r2SCAN run on Ga3Na4Ge3O12Br sodalite, (110) surface, terminated by half a plane of Na2O2Br, with GaGe beneath finished: height of occupied surface states above the valence-band maximum (VBM) = 0.72 eV, tensile surface stress τ averaged over in-plane directions = -0.1 N/m
r2SCAN run on In2Ti2O7 in C2/m, (110) surface, ending in O over O and In finished: height of occupied surface states above the valence-band maximum (VBM) = 0.38 eV, tensile surface stress τ averaged over in-plane directions = 2.4 N/m
r2SCAN run on Li2GeO3 in Cmc21, (110) surface, ending in LiO over LiGeO finished: height of occupied surface states above the valence-band maximum (VBM) = 0.43 eV, tensile surface stress τ averaged over in-plane directions = 0.0 N/m
r2SCAN+rVV10 run on Ga2MnSe4 in P-42m, (101) surface, terminated by half a plane of GaSe2, with Se beneath finished: height of occupied surface states above the valence-band maximum (VBM) = 0.30 eV, tensile surface stress τ averaged over in-plane directions = 0.1 N/m
r2SCAN run on Ti2Sc2O7 in C2/m, (110) surface, O-terminated, with O and Sc beneath finished: height of occupied surface states above the valence-band maximum (VBM) = 0.71 eV, tensile surface stress τ averaged over in-plane directions = 1.9 N/m
r2SCAN+rVV10 run on Ca2Sb2S5 in P21/c, (100) surface, S-terminated, with Ca beneath finished: height of occupied surface states above the valence-band maximum (VBM) = 0.12 eV, tensile surface stress τ averaged over in-plane directions = 0.5 N/m
r2SCAN+rVV10 run on GaSbS3 in Pnma, (111) surface, S-terminated, with Sb, S and S beneath finished: height of occupied surface states above the valence-band maximum (VBM) = 0.29 eV, tensile surface stress τ averaged over in-plane directions = 0.1 N/m
r2SCAN+rVV10 run on BaSnS3 in Pnma, (112) surface, ending in 2 S over 2 S and Sn finished: height of occupied surface states above the valence-band maximum (VBM) = 0.25 eV, tensile surface stress τ averaged over in-plane directions = 0.3 N/m
r2SCAN+rVV10 run on Al4BaSe7 in Pc, (010) surface, terminated by Se (out of 3 Se), with Se beneath finished: height of occupied surface states above the valence-band maximum (VBM) = 0.49 eV, surface LUMO depth below the bulk conduction band minimum = 0.17 eV, tensile surface stress τ averaged over in-plane directions = 0.4 N/m
r2SCAN run on AlLaBaO4 in P212121, (001) surface, La-terminated, with O beneath finished: height of occupied surface states above the valence-band maximum (VBM) = 0.15 eV, surface LUMO depth below the bulk conduction band minimum = 1.32 eV, tensile surface stress τ averaged over in-plane directions = -0.3 N/m
r2SCAN run on Sc4O4S3 in Amm2, (100) surface, terminated by half a plane of ScO, with S beneath finished: height of occupied surface states above the valence-band maximum (VBM) = 0.14 eV, surface LUMO depth below the bulk conduction band minimum = 0.38 eV, tensile surface stress τ averaged over in-plane directions = -0.2 N/m
r2SCAN run on Al2SiO4F2 in Pnma, (010) surface, ending in F over AlO finished: height of occupied surface states above the valence-band maximum (VBM) = 0.28 eV, surface LUMO depth below the bulk conduction band minimum = 0.11 eV, tensile surface stress τ averaged over in-plane directions = 0.3 N/m
r2SCAN+U run on CoLa2Ba2Te2O12 in R-3, (01-12) surface, LaO-terminated, with O beneath finished: height of occupied surface states above the valence-band maximum (VBM) = 0.36 eV, surface LUMO depth below the bulk conduction band minimum = 0.19 eV, tensile surface stress τ averaged over in-plane directions = 0.3 N/m
r2SCAN run on SrGa2P4O14 in P-1, (001) surface, terminated by half a plane of SrGa, with O beneath finished: height of occupied surface states above the valence-band maximum (VBM) = 0.21 eV, surface LUMO depth below the bulk conduction band minimum = 0.88 eV, tensile surface stress τ averaged over in-plane directions = 0.8 N/m
r2SCAN+U run on MoVGa2O6 in C2/c, (110) surface, O-terminated, with V beneath finished: height of occupied surface states above the valence-band maximum (VBM) = 0.82 eV, tensile surface stress τ averaged over in-plane directions = -0.4 N/m
r2SCAN+U run on Fe4BaO7 in P63/m, (10-10) surface, BaFe2O4-terminated, with Fe4O6 beneath finished: height of occupied surface states above the valence-band maximum (VBM) = 0.14 eV, surface LUMO depth below the bulk conduction band minimum = 0.12 eV, tensile surface stress τ averaged over in-plane directions = 0.3 N/m